Simulation summary

## α-cristobalite SiO2(101) with 4.9 single silanols per nm², band of the O-H stretch of OH bonded to Si (one mode per cell) at the reacting site before the step O-MoOCl3* + H → O-MoOCl2* + HCl (earlier: MoOCl4 binds at O-H and loses Cl as HCl), 1.6 nm² cell
DFT-PBEsol results
remark: not checked against measurements; rough, from few k-points
infrared intensity (per cell, summed over both in-plane directions): 160 km/mol